{"formula": "Ru2Al3", "sg": "I4/mmm", "case": "dissolved Re, rich limits set by the pure elements or spontaneous vacancies, ignoring other compounds", "xc": "PBEsol on r2SCAN geometries", "remark": "the same calculation in r2SCAN missed its lab check", "equilibrium activation energy for diffusion by the Ru vacancy mechanism, relative to its most stable site (Ru-rich limit) [eV]": 6.36, "equilibrium activation energy Q for diffusion via Al vacancies in the Ru-rich limit, measured from its lowest-energy site [eV]": 2.81, "equilibrium activation energy Q for diffusion via Ru vacancies in the Al-rich limit, measured from its lowest-energy site [eV]": 3.50, "equilibrium activation energy for diffusion by the Al vacancy mechanism, relative to its most stable site (Al-rich limit) [eV]": 5.54}
{"formula": "RuTi", "sg": "Pm-3m", "case": "dissolved Be, rich limits set by the pure elements or spontaneous vacancies, ignoring other compounds", "xc": "RPBE on r2SCAN geometries", "remark": "the same calculation in r2SCAN missed its lab check; this route is in doubt", "equilibrium activation energy for diffusion by the Ru vacancy mechanism, relative to its most stable site (Ru-rich limit) [eV]": 8.23, "equilibrium activation energy Q for diffusion via Ru vacancies in the Ti-rich limit, measured from its lowest-energy site [eV]": 4.75}
{"formula": "ruthenium monosilicide (RuSi)", "sg": "Pm3̄m, cubic", "case": "Ge impurity, chemical potentials bounded by the elemental phases or spontaneous vacancy formation, competing compounds not considered", "xc": "PBEsol on r2SCAN geometries", "remark": "the same calculation in r2SCAN missed its lab check; may not be converged with the cell's size; this route is in doubt", "equilibrium activation energy for diffusion by the Ru vacancy mechanism, relative to its most stable site (Ru-rich limit) [eV]": 8.54, "equilibrium activation energy Q for diffusion via Ru vacancies in the Si-rich limit, measured from its lowest-energy site [eV]": 5.78}